DFT results

Crystal & Space group & Method & Remark & Enthalpy of mixing ΔH_mix from the I-43m end members K3MoSe4 and Rb3MoSe4 [meV/atom] \\
\hline
KRb2MoSe4 & I-42m & PBEsol & doubtful: the cell and its end members may not have kept one structure & 0.362 \\